compound & space group & functional & remark & energy of mixing from SiN2 and SiAs2 in the Pa-3 structure [meV/atom] \\
\hline
SiAsN & P213, No. 198 & rev-vdW-DF2 & doubtful: it includes the strain energy of another functional's geometry & 418.4 \\